Simulation summary

With DFT (PBE), we obtain for the (010) surface plane of ordered MoGe0.5Si1.5 [#38] (9.1 Å thick layer) (remark: doubtful: it includes the strain energy of another functional's geometry) a surface energy γ of 1.99 J/m².

Calculations on the (11-20) surface plane of ordered Mg0.5Hg0.5Se [#160] (10.7 Å thick layer) with DFT (PBEsol) yield a surface energy γ of 0.35 J/m².

Calculations on the (100) surface of La3Pb7 [Cmmm] (9.5 Å film) with DFT (r2SCAN) yield a surface energy γ of 0.67 J/m².

Calculations on the (11-20) surface plane of GaIr2Pb [#187] (3.9 Å thick layer) with PET-OMat-S (machine-learned potential) yield a surface energy γ of 0.83 J/m².

With EAM (force field), we obtain for the (100) surface plane of CoNiPd [#107] (5.3 Å thick layer) a surface energy γ of 1.88 J/m².

Experiment gives SiO2 (amorphous) a mean surface energy of 0.259 J/m² (296 K, surface enthalpy, dried precipitated silica gel, heat of solution calorimetry). With PW91, we obtain for the (110) surface plane of rutile-type silicon(IV) oxide (12.0 Å thick layer) (remark: doubtful: it includes the strain energy of another functional's geometry) a surface energy γ of 1.04 J/m².

With SevenNet-0 (machine-learned potential), we obtain for the (100) surface plane of AgF6Li2 [#136] (4.7 Å thick layer) a surface energy γ of 0.29 J/m².

With DFT (r2SCAN), we obtain for the (100) surface plane of AlGaS3 [#12] (7.6 Å thick layer) (remark: doubtful: it includes the strain energy of another functional's geometry) a surface energy γ of 0.09 J/m².